Calculations on Mn4Co3CuZn8 [Fmmm] with DFT (PBEsol) (remark: doubtful: the cell and its end members may not have kept one structure) yield a ΔE_mix vs. Pmmm MnCoZn2 and Pmmm MnCuZn2 of 3.532 meV atom⁻¹.